Computed values

When the aqueous equilibrium [VOCl(H2O)4]⁺ + Cl⁻ ⇌ [VOCl2(H2O)3] + H2O is calculated with r²SCAN-D4/SMD//B3LYP-D4 with 12 explicit outer waters (remark: the same calculation in ωB97M-V/SMD missed its lab check; the method's mean absolute error on like measurements is 1.9 log units), the log10 of the complex formation constant at 25 °C is -2.4.
When the aqueous equilibrium [Co(H2O)6]²⁺ + NO3⁻ ⇌ [Co(NO3)(H2O)5]⁺ + H2O (ligand, in any protonation state: nitrate) is calculated with PBE0-D3(BJ)/SMD//B3LYP-D4 with 12 explicit outer waters (remark: the same calculation in ωB97M-V/SMD missed its lab check; the method's mean absolute error on like measurements is 2.2 log units), the log10 of the complex formation constant at 25 °C is 1.4.
When the anation of [Fe(H2O)6]³⁺ by CH3O3S⁻ in aqueous medium to yield [Fe(CH3O3S)(H2O)5]²⁺ and H2O (ligand, in any protonation state: methanesulfonate) is calculated with ωB97M-V/C-PCM//B3LYP-D4 with no outer waters (remark: the same calculation in ωB97M-V/SMD missed its lab check), the log10 of the complex formation constant at 25 °C is 13.1.
We ran r²SCAN-D4/SMD//B3LYP-D4 with 12 explicit outer waters on [Al(C2O4)(H2O)4]⁺(aq) + C2O4²⁻(aq) ⇌ [Al(C2O4)2(H2O)2]⁻(aq) + 2 H2O (ligand, in any protonation state: oxalate) (remark: the same calculation in ωB97M-V/SMD missed its lab check; the method's mean absolute error on like measurements is 1.9 log units) and found that its log10 of the complex formation constant at 25 °C is 3.2.